At the optB86b-vdW on r2SCAN geometries level, Pt impurity in Zr in P63/mmc (remark: the same calculation in r2SCAN missed its lab check on differences between solutes) shows an equilibrium activation enthalpy of vacancy-assisted diffusion, with its most stable site as the zero of energy of 2.94 eV.